First-principles data

Calculations on LaAl<sub>2</sub>Ge<sub>2</sub> (No. 164) with TPSS yield an enthalpy of formation of -0.47 eV/atom.
With r2SCAN, we obtain for Ni<sub>6</sub>Ge<sub>2</sub>Si (No. 174) (remark: doubtful: it includes the strain energy of another functional's geometry) an enthalpy of formation of -0.34 eV/atom.
With LDA, we obtain for Ti7CoSi8 (Pm) (remark: doubtful: it includes the strain energy of another functional's geometry) an enthalpy of formation of -0.74 eV/atom.
Calculations on InAl<sub>2</sub>P<sub>2</sub>Sb (No. 156) with PET-MAD-S 1.6 (machine-learned potential) yield an enthalpy of formation of -0.42 eV/atom.
Calculations on TaWO<sub>4</sub> (No. 65) with PBE yield an enthalpy of formation of -2.17 eV/atom.
With r2SCAN, we obtain for ZrTa<sub>2</sub>Nb<sub>2</sub>N<sub>5</sub> (No. 166) (remark: doubtful: it includes the strain energy of another functional's geometry) an enthalpy of formation of -1.19 eV/atom.
With PBEsol, we obtain for Zn<sub>5</sub>SSe<sub>2</sub>Te<sub>2</sub> (No. 160) an enthalpy of formation of -0.55 eV/atom.
Calculations on Sc<sub>4</sub>Te (No. 114) with PBEsol yield an enthalpy of formation of -0.42 eV/atom.
With rVV10, we obtain for SnSi2O6 (C2) an enthalpy of formation of -2.39 eV/atom.
With revPBE, we obtain for cubic Laves phase SrPd<sub>2</sub> an enthalpy of formation of -0.61 eV/atom.
Calculations on BP (No. 194) with SevenNet-0 (machine-learned potential) (remark: doubtful: it includes the strain energy of another functional's geometry) yield an enthalpy of formation of 0.06 eV/atom. As measured, BP (cubic, F-43m) has a formation enthalpy of -29 kcal/mol (295 K, from violet phosphorus).
Calculations on Zn4SnSiO8 (I-4) with PBEsol yield an enthalpy of formation of -1.72 eV/atom.
With PBE, we obtain for MoReS<sub>4</sub> (No. 8) (remark: doubtful: it includes the strain energy of another functional's geometry) an enthalpy of formation of -0.60 eV/atom.
Calculations on Al6PAs5 (P3m1) with PBEsol yield an enthalpy of formation of -0.45 eV/atom.
Calculations on Nb<sub>2</sub>RuC (No. 194) with r2SCAN+rVV10 (remark: doubtful: it includes the strain energy of another functional's geometry) yield an enthalpy of formation of -0.42 eV/atom.
With vdW-DF-cx, we obtain for aluminum chloride (Pm-3m) an enthalpy of formation of -1.58 eV/atom. As measured, AlCl3 (C2/m) has a formation enthalpy of -166.2 kcal/mol, or -1.802 eV/atom (298 K).
Calculations on MoRh<sub>5</sub> (No. 8) with PBEsol yield an enthalpy of formation of -0.11 eV/atom.
With WC, we obtain for ScInAl<sub>2</sub>Se<sub>6</sub> (No. 146) (remark: doubtful: it includes the strain energy of another functional's geometry) an enthalpy of formation of -0.94 eV/atom.
With PBE, we obtain for NaLaSi4 (Pmmm) an enthalpy of formation of -0.20 eV/atom.
With PBEsol, we obtain for Ge<sub>2</sub>CO<sub>6</sub> (No. 5) an enthalpy of formation of -1.44 eV/atom.
With MACE-MPA-0 (machine-learned potential), we obtain for MoCoGe (No. 189) an enthalpy of formation of -0.14 eV/atom.
With SCAN, we obtain for SnSi4Ge5 (Imm2) an enthalpy of formation of 0.06 eV/atom.
With LDA, we obtain for Ga<sub>4</sub>C (No. 215) an enthalpy of formation of 0.55 eV/atom.
With revTPSS, we obtain for Pt4NiSi5 (P3m1) (remark: doubtful: it includes the strain energy of another functional's geometry) an enthalpy of formation of -0.45 eV/atom.